Simulation summary

[PET-OMat-S (machine-learned potential)] vanadium boride V3B2 (P4/mbm), In_{V} defect (6-fold site), 1 in 18: substitution energy = 4.74 eV
[DFT-PBEsol] calcium palladium nitride Ca4Pd2N (I4/mmm), neutral N_{i} defect, 35-atom cell: density of states within about 0.4 eV of the Fermi level = 0.355 states/eV per atom
[DFT-HSE06] HgZn5S4Te2 (R3), P substituting for S (site 1 of 2), 1 in 8 (remark: doubtful: it includes the strain energy of another functional's geometry): substitution energy = 2.30 eV
[DFT-HSE06] Rb5TlCl2Br4 (Cm): volume = 39.9 Å³ per atom
[BEEF-vdW] tantalum gallium carbide Ta4GaC3 (P63/mmc), Si_{Ga} defect, 25% Si: density of states within about 0.4 eV of the Fermi level = 0.325 states/eV per atom
[DFT-PBEsol] t-lanthanum orthovanadate, Gd_{V} defect, 1 in 6: net spin moment of the cell = 5 μB, largest spin moment on one atom = 6.368 μB
[DFT-r2SCAN] calcium magnesium manganese selenide CaMg2MnSe4 (Fmmm), neutral V_{Mn} defect, 32-atom cell, from the pure elements: formation energy = 2.80 eV
[vdW-DF3-opt2] indium bismuth selenide InBi4Se7 (P-3m1), neutral V_{Se} defect (site 3 of 4), 36-atom cell: density of states within about 0.4 eV of the Fermi level = 0.292 states/eV per atom
[DFT-r2SCAN] Pt2PdIn4 (R-3m): density of states within about 0.2 eV of the Fermi level = 0.431 states/eV per atom
[HISS+SOC] InAl2AsSb2(100) surface (Imm2), 10.8 Å film: theoretical band gap = 1.44 eV
[DFT (LDA)] Al2TeSe4 (I4/m): formation energy = -0.61 eV per atom
[DFT-PBEsol] intermetallic Mn2Fe2Co (Fmmm): magnetic moment = 1.59 μB per atom